Calculated properties

[HSE12] Ca2Ir2InSn3 (Cm, no. 8), point defect V_Ca⁰ (next to 3 In, 3 Ir and 7 Sn), 32-atom cell: density of states within about 0.4 eV of the Fermi level = 0.332 states/eV per atom